formula	symmetry	system	theory	remark	result
VW2Si6	Fmmm	-	LAK	-	E_f -0.25 eV atom⁻¹
trigonal Ga2SbAs	P3m1, no. 156	+2% biaxial strain in the (0001) plane	PET-MAD-S 1.6 (machine-learned potential)	-	volume per atom 26.6 Å^3/atom
monoclinic Nb2AsP	Cm, no. 8	-	r²SCAN	-	DOS within ~0.4 eV of EF 0.245 states/eV per atom
Ba2LaTaO6	R-3	-1.5% uniaxial strain along [0001]	GGA-PBE	-	computed E_gap 3.59 eV
W3MoSe6Te2	P3m1	+0.75% biaxial strain in the (0001) plane	GLLB-SC	-	mh* (harmonic average over directions) 0.938 m₀
Sr2MgMoO6	I4/m	+2.4% uniaxial strain along [100], other dimensions held	PET-OMat-S (machine-learned potential)	without LO-TO splitting	highest Γ-point phonon frequency 758 cm-1
Sc4O3S3	P2/m	at 12 GPa	r²SCAN	-	volume per atom 14.2 Å^3/atom
monoclinic K2P4S7	C2/c, no. 15	-	MS2	doubtful: it includes the strain energy of another functional's geometry	E_f -0.48 eV atom⁻¹
tetragonal Y4Pd4AlBi	P4/m, no. 83	+3% uniaxial strain along [100], other dimensions held	MACE-MPA-0 (machine-learned potential)	-	energy relative to the unstrained structure 6.327 meV per atom; σ (uniaxial, tension positive) 2.904 GPa
V2CSi	Pmmn	at 3 GPa	GGA-PBEsol	doubtful: it relaxed to a cell whose proportions differ from the given one's by over 8%	volume per atom 11.3 Å^3/atom
tetragonal Y2ScInN4	I4/mmm, no. 139	+2% biaxial strain in the (110) plane	GGA-PBE	-	volume per atom 14.0 Å^3/atom
orthorhombic W3MoSe8	Imm2, no. 44	-1% biaxial strain in the (010) plane	PET-MAD-S 1.6+D3(BJ) (machine-learned potential)	-	volume per atom 20.4 Å^3/atom